| Crystal | Space group | System | Functional | Remark | Result |
|---|---|---|---|---|---|
| Fe4Pd4Ni5 | I4/m | (100) surface, 14.0 Å film | AM05 | - | computed band gap 0.00 eV |
| In4Al4As5Sb3 | Cm | S substituting for As (site 3 of 5), 1 in 10 | PBEsol | doubtful: it relaxed to a cell whose proportions differ from the given one's by over 8% | substitution energy -0.26 eV |
| AuAgK₂SeS | Cm | - | PBEsol | - | formation energy -0.65 eV per atom |
| Ti₅Se₄(001) slab | I4/m | thickness t = 6.9 Å | PBEsol | - | work function 3.69 eV |
| CrCo3 | - | (0001) film, about 8 Å thick | mBEEF | doubtful | work function 5.01 eV |
| Ru3Mo3Ni2 | P4mm | - | r2SCAN+rVV10 | - | density of states within about 0.4 eV of the Fermi level 0.802 states/eV per atom |
| Cs2CeCl6 | Fm-3m | (111) surface, 6.1 Å film | HSE06 | - | computed band gap 3.54 eV |
| ZnCd₆S₇ | I4̄m2 | - | DD-r2SCANH | - | computed widest gap near the Fermi level 2.703 eV; computed gap between filled and empty levels 2.703 eV |